When TiNb2Mo4Al (space group C2/m) is calculated with MS-B86bl (remark: doubtful: the average over energy may be far from the value at the Fermi level itself, and can even change the other way), the N(E) within ~0.4 eV of EF is 0.953 states/eV per atom.

When Ti2V2Ir (space group I4/mmm) is calculated with PBEsol, the bulk elastic modulus is 197 GPa.

We ran r²SCAN+D3(BJ)+SOC on CsAuSe2S(001) surface (space group C2/c) (14.1 Å slab) and found that its IP is 5.06 eV.

We ran PBEsol+DMFT on the neutral manganese vacancy in MnPdP (space group P4/nmm) (24-site supercell) and found that its maximum dynamically screened moment of a d shell in the paramagnetic state is 1.840 μ_B and its largest equal-time local magnetic moment of any d shell is 2.542 μ_B.

When the neutral lanthanum vacancy in La2Pd2Bi (space group P4/mbm) (pure-element reservoirs, 30-atom supercell) is calculated with PET-OMAD-S (machine-learned potential), the ΔEf is 3.19 eV.

When palladium on the iridium site (6-fold site) in Ir3Ni5Si8 (space group Cm) (1-in-6 replacement) is calculated with PBEsol, the ΔE_sub is 0.45 eV.

When TiV3 (space group Cmcm) is calculated with PET-OMat-S (machine-learned potential), the ΔEf is 0.06 eV/atom.

We ran r²SCAN50 on Sr3CoC3P2N (space group Pm) and found that its mixing enthalpy with respect to P63/m Sr3CoC3N3 and P63/m Sr3CoC3P3 is 4.067 meV/atom.